Calculated properties

bixbyite In2O3 (Ia-3), La on In's site, C2-symmetric In site, neutral | r²SCAN | La–O distance to the 2 nearest O neighbors: 2.29 Å | La–O stretching force constant for the 2 nearest O neighbors: 6.3 eV/Å² | interatomic distance r(La–O) to the 3rd through 4th closest O atoms: 2.37 Å | radial force constant per pair for the 3rd to 4th shortest La–O distances: 4.8 eV/Å² | interatomic distance r between La and its 5th–6th closest O atoms: 2.43 Å | k_stretch(La–O) for the 5th–6th nearest O: 3.6 eV/Å²
m-HfO2, Hf-site La (LaHf), charge -1 | r²SCAN | distance between La and its nearest O neighbour: 2.23 Å | k_stretch(La–O) for the nearest O: 8.1 eV/Å² | d(La–O) for the 2nd closest O atom: 2.25 Å | bond-stretching force constant between lanthanum and its 2nd closest oxygen atom: 6.9 eV/Å² | La–O distance (3rd nearest O atom): 2.31 Å | spring constant for stretching between lanthanum and the 3rd closest oxygen atom: 6.2 eV/Å²